Simulation summary

Crystal & Symmetry & Case & Theory & Remark & Result \\
\hline
VSn$_4$S$_5$Se$_5$ & P3m1, no. 156 & neutral Li interstitial defect, supercell size: 45 atoms & HSEsol & doubtful: the cells may differ in a second way, such as a distortion that only some of them made, so their differences needn't come from the stated change & net spin magnetic moment per cell 3.679 μ_B; largest atomic spin magnetic moment 1.825 μ_B \\
NiCN$_2$ & Cmcm, no. 63 & P substituting for N, site fraction 1/16 & vdW-DF-C09 & doubtful & net spin magnetic moment per cell 0.396 μ_B; largest atomic spin magnetic moment 1.131 μ_B \\
MgCd$_3$S$_3$Se & P3m1, no. 156 & neutral vacant Cd site (site 3 of 3), supercell size: 32 atoms & DFT (PBEsol) & doubtful & net spin magnetic moment per cell 0.104 μ_B; largest atomic spin magnetic moment 0.030 μ_B \\
YTlSeTe & R3m & Zr substituting for Y, 1 in 7 & MS0 & - & net spin magnetic moment per cell 1 μ_B; largest atomic spin magnetic moment 0.547 μ_B \\
RbNaS & P4/nmm, no. 129 & Pt substituting for Na, site fraction 1/8 & WC & - & net spin magnetic moment per cell 1 μ_B; largest atomic spin magnetic moment 0.459 μ_B \\
Cd3HgZn2Te6 & P3m1 & As substituting for Te (site 6 of 6), 4.17% As & r2SCANh & doubtful & net spin magnetic moment per cell 0.000 μ_B; largest atomic spin magnetic moment 0.000 μ_B \\
TlSe-type InTe & - & P substituting for Te, site fraction 1/16 & DFT (PBEsol) & doubtful & net spin magnetic moment per cell 0.176 μ_B; largest atomic spin magnetic moment 0.032 μ_B \\
TiCo$_2$Al$_2$ & I4/mmm, no. 139 & neutral H interstitial defect, supercell size: 25 atoms & LDA (VWN) & doubtful & net spin magnetic moment per cell 12.64 μ_B \\
Ba$_3$SiO$_5$ & I4/mcm, no. 140 & Rh substituting for Si, site fraction 1/4 & DFT (r2SCAN) & - & net spin magnetic moment per cell 1 μ_B; largest atomic spin magnetic moment 0.474 μ_B \\
RbAuCl$_4$ & C2/c, no. 15 & neutral Au self-interstitial, supercell size: 36 atoms & DFT (PBEsol) & - & net spin magnetic moment per cell 1 μ_B; largest atomic spin magnetic moment 0.187 μ_B \\
palmierite-type Ba$_3$Nb$_2$O$_8$ & - & Na substituting for Nb, site fraction 1/4 & DFT (r2SCAN) & - & net spin magnetic moment per cell 4 μ_B; largest atomic spin magnetic moment 0.976 μ_B \\
Ba2 O6 Ru1 Sc1 & No. 225 & neutral vacancy on the O sublattice (VO), 30 atoms/cell & DFT (r2SCAN) & not the ground state & net spin magnetic moment per cell 9 μ_B; largest atomic spin magnetic moment 1.976 μ_B \\